First-principles data

compound, space group, system, functional, remark, result
MgYIr2Ga2, P-3m1, +2% biaxial strain in the (0001) plane, LDA+SOC, -, electronic density of states near the Fermi level (within about 0.2 eV) 0.328 states/eV per atom
Sc2InYN4, C2/m, -, LDA, doubtful: it includes the strain energy of another functional's geometry, formation energy -1.87 eV per atom